DFT results

K4ZnPAs (space group R3m); PBE (remark: without LO-TO splitting); highest phonon wavenumber at q = 0 (without LO–TO splitting) 377 cm^-1
Ni2Co2GeSi3 (space group No. 6); GFN1-xTB (tight binding) (remark: without LO-TO splitting); highest phonon wavenumber at q = 0 (without LO–TO splitting) 382 cm^-1